Computed values

rMS-RPBEl run on TaSn (P213), (001) surface, 8.1 Å film finished: work function = 4.05 eV
DFT-HSE06 run on gallium monoselenide, 2D sheet finished: ionization potential = 6.20 eV